{"formula": "Ag₂SrTe₂(101̄1) slab", "sg": "P3̄m1", "case": "14.2 Å film", "xc": "GGA-PBEsol", "ionisation energy [eV]": 4.31}
{"formula": "Pt₄SeS₇", "sg": "Pm", "xc": "TM", "hole effective mass (harmonic mean over directions) [m0]": 0.965}
{"formula": "Zr₃GeN₂", "sg": "P6₃/mmc", "case": "Zr-site Nb (NbZr) (3-fold site), 1 in 18", "xc": "GGA-PBEsol", "substitution energy [eV]": 1.00}
{"formula": "Al₄Pd₃Ir", "sg": "R3", "case": "neutral Ir vacancy defect (VIr), 32-atom cell, from the pure elements", "xc": "r²SCAN", "formation enthalpy [eV]": 2.31}
{"formula": "InRuLa(101̄0) slab", "sg": "P6̄2m", "case": "12.9 Å film", "xc": "PBEsol+DMFT", "largest screened d-shell local moment in the paramagnetic phase [μB]": 0.106, "max. d-shell μ_inst [μB]": 1.506, "quasiparticle mass enhancement 1/Z": 1.101}
{"formula": "Ca2Rh6B", "sg": "Fm-3m", "case": "(111) surface, 4.7 Å film", "xc": "r²SCAN", "N(E) within ~0.2 eV of EF [states/eV per atom]": 1.122}
{"formula": "scheelite-type LuVO4", "sg": "I41/a", "case": "Ge substituting for O, 1 in 16", "xc": "B1WC", "computed energy separation between the highest filled and lowest empty states [eV]": 1.608, "net spin magnetization integrated over the cell [μB]": 2}
{"formula": "Zr₂Hf₃Se₆Te₄", "sg": "P3m1", "case": "Zr-site vanadium (site 1 of 2), 1 in 6", "xc": "HSE06+D3(BJ)", "largest local spin magnetic moment μ_spin [μB]": 1.886}
{"formula": "HfBa₆O₈", "sg": "Fm3̄m", "case": "neutral O vacancy defect (VO) (6-fold site), 30-atom cell", "xc": "HSE", "remark": "doubtful: the moment doesn't fit the electron count, so bands are partly filled on this k-mesh", "computed widest gap in the density of states around EF [eV]": 1.876, "computed energy separation between the highest filled and lowest empty states [eV]": 0.000, "net spin magnetization integrated over the cell [μB]": 1.5, "largest local spin magnetic moment μ_spin [μB]": 0.036}
{"formula": "Pt₃Ti₃Sc₂Y", "sg": "Amm2", "xc": "r2SCAN+D3(BJ)", "volume per atom [Å3/atom]": 18.9}
{"formula": "CuBSe₂", "sg": "Pna2₁", "case": "Se-site Cl (ClSe) (site 1 of 2), 1 in 16", "xc": "MACE-MPA-0+D3(BJ) (machine-learned potential)", "substitution energy [eV]": 0.19}
{"formula": "Sr2HfZrO6", "sg": "P4/m", "xc": "GGA-PBEsol", "hole effective mass (harmonic mean over directions) [m0]": 1.217, "Hill-averaged shear modulus GH [GPa]": 99.56, "VRH-averaged elastic modulus E [GPa]": 247.3, "highest phonon frequency at q = 0 for the cell used in the calculation [cm^-1]": 779.9, "optical transition energy (median) [eV]": 8.224, "ν_VRH": 0.242}
{"formula": "Ga₂NiRuCa(100) slab", "sg": "I4̄m2", "case": "6.2 Å film", "xc": "vdW-DF2", "vacuum work function [eV]": 3.76}
{"formula": "Y2Cu2GeSn", "sg": "P3m1", "case": "neutral Sn vacancy, 24-atom cell", "xc": "LDA", "N(E) within ~0.4 eV of EF [states/eV per atom]": 0.391}
{"formula": "Ge₅S₂Se₂Te(010) slab", "sg": "Cm", "case": "3.9 Å film", "xc": "rev-vdW-DF2", "computed direct gap Eg,dir [eV]": 1.240}
{"formula": "MgRbSbBr₆(112̄0) slab", "sg": "P312", "case": "14.1 Å film", "xc": "HSEsol", "computed direct gap Eg,dir [eV]": 3.712}
{"formula": "V₂Nb₃TaC₃", "sg": "P3m1", "case": "neutral Ta vacancy defect (Va_Ta), 36-atom cell, from the pure elements", "xc": "GGA-PBEsol", "formation enthalpy [eV]": 5.04}
{"formula": "ReWSSe₃", "sg": "Pmn2₁", "case": "sheet, 2 layers", "xc": "r2SCAN+rVV10+SOC", "remark": "doubtful: the cells may differ in a second way, such as a distortion that only some of them made, so their differences needn't come from the stated change", "cleaving energy [J m-2]": 0.42}
{"formula": "Mg₂SeTe", "sg": "P4/mmm", "xc": "LDA", "computed bandgap [eV]": 0.57}
{"formula": "CuMn2Ge2", "sg": "P2/c", "case": "Ga substituting for Ge (6-fold site), 1 in 12", "xc": "GGA-PBEsol", "substitution energy [eV]": 0.09}
{"formula": "Fe₃Ta₂La", "sg": "P4/mmm", "xc": "GGA-PBEsol", "volume per atom [Å3/atom]": 15.6}
{"formula": "Pd₂TiZr(110) slab", "sg": "P4/mmm", "case": "13.0 Å film", "xc": "r²SCAN", "vacuum work function [eV]": 3.86}
{"formula": "In4CdGa11Se12S4", "sg": "R3m", "xc": "HSE06+D3(BJ)", "computed widest gap in the density of states around EF [eV]": 1.266, "computed energy separation between the highest filled and lowest empty states [eV]": 0.000}
{"formula": "BiInSb2Te6", "sg": "P1", "case": "neutral Te vacancy (site 3 of 6), 30-atom cell", "xc": "r2SCAN+D3(BJ)", "average nearest-neighbor outward relaxation at the defect site [Å]": -0.216, "largest displacement magnitude among host-lattice atoms [Å]": 0.346}